First-principles data

PET-MAD-S 1.6 (machine-learned potential) gives ZnPt4La in P-6m2 a cell volume per atom of 18.5 Å3/atom.
SevenNet-l3i5 (machine-learned potential) gives TiTaGe in I4/mmm an elastic constant C44 of 75.10 GPa, a Poisson's ratio (Hill) of 0.349, an isotropic aggregate V_P of 5.145 km s⁻¹, a polycrystalline shear wave velocity of 2.478 km s⁻¹ and a Debye temperature (elastic) of 327.8 K.
HSE06 hybrid DFT gives CaGa2O4 in Cmcm a computed E_g (direct) of 4.358 eV.
HSEsol predicts that BaAgGe in P4/nmm has a computed bandgap energy of 0.00 eV.
SOGGA11 gives ordered In0.8Ga0.2Sb in Imm2 an enthalpy of formation of 0.04 eV/atom.
DFT (PBEsol) predicts that Mn4Pt4BiSb3 in P-43m has a density ρ of 11.06 g/cm³, an average distance from each atom to its closest neighbor of 2.657 Å, an a-axis lattice constant of 6.184 Å and a mean Pt-site bond distance (CN = 8) of 2.678 Å.
r2SCAN meta-GGA predicts that In2CdZr in P4/mmm has a frequency of the lowest Γ-point optical mode (negative values denote imaginary frequencies) of 104.4 1/cm.
MACE-MPA-0 (machine-learned potential) predicts that CuPtLa2 in Amm2 (-3.6% biaxial strain in the (100) plane, other dimensions held) (remark: without LO-TO splitting) has a highest-frequency Γ mode without LO–TO splitting of 137 1/cm.
HSE03 predicts that AgPdLu2 in P4/mmm (remark: without LO-TO splitting) has a highest-frequency Γ mode without LO–TO splitting of 122 1/cm.
HSE06 hybrid DFT gives Mn2BiSe in C2/m a computed bandgap energy of 0.00 eV.
r2SCAN+D3(BJ) predicts that CuC2N3 in Cmcm (-1% biaxial strain in the (001) plane) has a computed bandgap energy of 2.29 eV.
r2SCAN+SOC predicts that HfCu2Rb2S4 in C222 (-1.5% uniaxial strain along [001]) has a strain-induced change in total energy of 1.217 meV/atom and an applied uniaxial stress (σ > 0 for tension) of -1.076 GPa.